In experiments on LiI (Fm-3m), the electron affinity is 1.4 eV.
Q: What does HSE06@PBE give for the (001) surface of LiI (Fm-3m) (11.8 Å film)?
A: The EA is 1.41 eV.

Measurements on CuI (F-43m) find an electron affinity of 3 eV.
Q: What does r²SCAN+D3(BJ) give for a sheet of CuI (P4/nmm) (2 layers)?
A: The EA is 2.48 eV.

Task: estimate the DFT (LDA) result for the (0001) facet of 4H-Ge (d_slab = 6.7 Å, hydrogen termination).
Answer: EA 3.23 eV

Q: What does DFT-PBEsol give for the (100) facet of Ga5As4Sb (Imm2) (d_slab = 8.1 Å)?
A: The EA is 4.00 eV.

Q: What does DFT-r2SCAN give for a (11-20) thin film of InN (≈7 Å thick, In → Al substitution at the outermost In sites)?
A: The EA is 4.15 eV.

Q: What does HSE06@PBE give for an ultrathin sheet of GaInSSe (P63mc) (2 layers thick) (remark: doubtful)?
A: The EA is 4.41 eV.

Task: estimate the WC result for an ultrathin sheet of Sc2Ge2S5.
Answer: EA 5.18 eV

In the lab, ZrO2 (phase not stated) shows an electron affinity of 2.5 eV.
Q: What does HSE06@PBE give for the (100) facet of polar orthorhombic ZrO2 (d_slab = 5.3 Å) (remark: doubtful: the cells may differ in a second way, such as a distortion that only some of them made, so their differences needn't come from the stated change)?
A: The EA is 2.88 eV.

Q: What does DFT-PBEsol give for the (110) facet of rock-salt CsCl (Fm-3m) (d_slab = 7.3 Å)?
A: The EA is 1.35 eV.

Experimentally, HgTe (F-43m) has an electron affinity of 5.5 eV.
Q: What does DFT-r2SCAN give for the (110) surface of HgTe (F-43m) (13.8 Å film)?
A: The EA is 4.49 eV.

Q: What does DFT-PBE give for the (010) facet of Sn3PbO8 (Cmmm) (d_slab = 10.4 Å)?
A: The EA is 6.92 eV.

Task: estimate the DFT-r2SCAN result for the (100) facet of WMgSr2O6 (I4/m) (d_slab = 8.2 Å).
Answer: EA 3.41 eV

Task: estimate the DFT-PBE result for the (010) surface of Ga3InN4 (Cm) (8.3 Å film).
Answer: EA 4.53 eV

Task: estimate the DFT-PBEsol result for the (010) facet of Al2GaIn2As5 (Cm) (d_slab = 4.1 Å).
Answer: EA 3.70 eV

Task: estimate the DFT-PBEsol result for the (100) facet of ZrGeO4 (I-4m2) (d_slab = 5.8 Å).
Answer: EA 3.91 eV

Task: estimate the DFT-PBE result for an ultrathin sheet of WSe2.
Answer: EA 3.55 eV